With MS0, we obtain for monoclinic MoHf3Si2 (space group P2/m, No. 10) (remark: doubtful: the average over energy may be far from the value at the Fermi level itself, and can even change the other way) a density of states N(E) averaged over approximately EF ± 0.4 eV of 0.546 states/eV per atom.